Q: What does r2SCAN give for silver impurity at the (112̄2)[11̄00] symmetric tilt boundary in hexagonal close-packed ruthenium (most stable site, one solute atom per 0.95 nm²)?
A: The shortest Ag-Ru distance from the solute is 2.67 Å, the Bader charge of the Ag solute is -0.11 e and the Voronoi volume of the Ag solute is 15.0 Å³.